Calculated properties

CCSD(T)//ωB97X-D3(BJ) gives the gas-phase ion-pair formation e⁻ + RuCp → Ru⁺ + Cp⁻ + e⁻ (remark: not checked against measurements; some of this molecule's thresholds have a large triples correction; an atom's spin-orbit lowering may be too small) a thermodynamic threshold (T = 0 K) of 8.81 eV. hybrid DFT (HSE06) predicts that a defect pair of titanium incorporated on the hafnium sublattice and fluorine incorporated on the oxygen sublattice (Ti<sub>Hf</sub>–F<sub>O</sub>) in ferroelectric orthorhombic hafnium dioxide (ground-state configuration in each charge state) (remark: the supercell may bias an open shell's anisotropy; not checked against measurements) has a lowest principal value of the force dipole tensor at defect charge q = 0 (positive when it dilates the crystal) of -3.7 eV, a second-largest principal component of the elastic dipole tensor for charge state 0 (positive if the defect expands the lattice) of -1.2 eV and a largest principal value of the elastic dipole tensor in charge state 0 (positive for lattice expansion) of 0.6 eV. r²SCAN-D4 on a saddle from the learned potential OrbMol-v2 gives the gas-phase silylation Ir(CH2CHCH2)(CO)3 + Si2H6 → Ir(SiH3)(CO)3 + SiH3CH2CHCH2 (remark: not checked against measurements; DFT didn't confirm this saddle) a transition-state energy without ZPE or thermal corrections vs. the free reactants (singlet route, step 1 of 2) of 72.6 kJ mol⁻¹. hybrid DFT (HSE06) gives Fe on Si's site in Si2N2O in Cmc21 (charge -1, spin 5/2, about C1 symmetry, nucleus: O with 1 Si at 1.58 Å and 1 Fe at 1.82 Å, 1.82 Å from the atom with the most spin) an a<sub>iso</sub>(¹⁷O) of -15.2 MHz, an anisotropic ¹⁷O hyperfine coupling constant b (A∥ = a + 2b) of -1.69 MHz, a nuclear quadrupole coupling constant of ¹⁷O of -2.94 MHz, an asymmetry of the EFG tensor of 0.15, a Voronoi spin population of the atom of 0.172 electrons and an integrated s spin density inside the atomic PAW sphere of 0.009 electrons. PBE0-D3(BJ)//ωB97X-D3(BJ) gives dissociative ionization of gaseous Fe(CO)<sub>2</sub>(NO) by electron impact to give Fe(CO)(NO) + CO⁺ + 2 e⁻ (remark: not checked against measurements) a thermodynamic threshold (T = 0 K) of 15.32 eV. RPBE + harmonic transition-state theory on rescaled rev-vdW-DF2 geometries and vibrations predicts that outward diffusion of O at the Si-terminated Mo3Si(110) surface (1.5 O atoms/nm², from its most stable site up to 2.15 Å deep to that on the surface) (remark: not checked against measurements) has a log₁₀(k/s⁻¹) at 200 °C of 12.6, a log₁₀(k/s⁻¹) at 300 °C of 12.7 and a log₁₀(k/s⁻¹) at 400 °C of 12.7. r²SCAN-D4//ωB97X-D3(BJ) predicts that the gas-phase dissociative ionization e⁻ + SiClBrI2 → SiClBrI⁺ + I + 2 e⁻ (remark: not checked against measurements) has a thermodynamic threshold (T = 0 K) of 10.44 eV. PBE0-D3(BJ) on r²SCAN+rVV10 geometries gives one Ar atom in vitreous TiO<sub>2</sub> (lowest-energy site in one cell, centered 2.34 Å from the nearest atom of the pristine glass, shortest contact Ar–O 2.63 Å) (remark: not checked against measurements; a learned potential made the glass) a solution energy E<sub>sol</sub> (gas-phase reference, negative = bound) of 1.04 eV.